DFT results

## LiBF4 [C222_1, #20]
r2SCAN results
total magnetic moment per atom: 0.00 μB/atom

## Ac4NiMn2PdO12 [R-3, #148]
r2SCAN+U results
total magnetic moment per atom: 0.50 μB/atom

## BiSbIBr [C2/m]
r2SCAN+rVV10 results
total magnetic moment per atom: 0.00 μB/atom

## TeOF2 [P2_1, #4]
r2SCAN+rVV10 results
total magnetic moment per atom: 0.00 μB/atom

## K3VSnAs4 [P21]
r2SCAN results
total magnetic moment per atom: 0.00 μB/atom

## CsMgAuSe2 [Cmme, #67]
HSEsol results
total magnetic moment per atom: 0.00 μB/atom

## BaVS3 [F222, #22]
r2SCAN results
total magnetic moment per atom: 0.00 μB/atom

## NpPdPb [P6_3/mmc, #194]
PBE results
total magnetic moment per atom: 1.44 μB/atom

## CuGaS2 [P-42c, #112]
r2SCAN results
total magnetic moment per atom: 0.00 μB/atom

## TiIrAl [Pnma, #62]
r2SCAN results
total magnetic moment per atom: 0.00 μB/atom

## Sr5Cu2F12 [P4/mmm]
r2SCAN+rVV10 results
total magnetic moment per atom: 0.00 μB/atom

## CsVOS2 [C2/m, #12]
PBE results
total magnetic moment per atom: 0.00 μB/atom

## MnCuSb [F-43m, #216]
PBE results
total magnetic moment per atom: 0.00 μB/atom

## Ta5As4 [I4/m, #87]
PBE results
total magnetic moment per atom: 0.00 μB/atom

## Mn2FeO3F [Ima2, #46]
r2SCAN+U+rVV10 results
total magnetic moment per atom: 0.00 μB/atom

## In3GaS4 [P-6m2, #187]
r2SCAN results
total magnetic moment per atom: 0.00 μB/atom